Simulation summary

Crystal & Space group & Method & Strongest infrared line [cm-1] & Strongest infrared line's intensity [km/mol] & Total infrared intensity [km/mol] & Highest polar longitudinal frequency [cm-1] \\
\hline
monoclinic Ba$_{2}$GeO$_{2}$S$_{2}$ & P2$_{1}$/m & r²SCAN & 666 & 491 & 2949 & 715 \\
monoclinic Tl$_{3}$Cu$_{3}$Ta$_{2}$S$_{8}$ & C2 & r2SCAN+rVV10 and r2SCAN & 406 & 472 & 2567 & 440 \\
Na5WO4N & Cmc21 & r²SCAN & 545 & 784 & 5166 & 971 \\
trigonal CaInAlF$_{6}$ & P312 & r²SCAN & 560 & 938 & 2885 & 635 \\